DFT results

Q: What does HSE06 give for Zn substituting for Ga (site 1 of 3) in InGa5P4As2 (space group C222) (1 in 10)?
A: The calculated widest band gap in the vicinity of the Fermi level is 1.586 eV and the calculated energy separation between the highest filled and lowest empty states is 0.000 eV.

Q: What does HISS give for a neutral lanthanum vacancy defect in KLaTi2O6 (space group Imm2) (40-atom cell)?
A: The calculated widest band gap in the vicinity of the Fermi level is 2.974 eV, the calculated energy separation between the highest filled and lowest empty states is 0.000 eV, the total spin magnetic moment of the cell is 3 μB and the largest local magnetic moment (spin contribution) is 0.390 μB.